With DFT (r2SCAN), we obtain for the (010) surface plane of orthorhombic lanthanum monogermanide (#63) a work function Φ of 2.0 eV.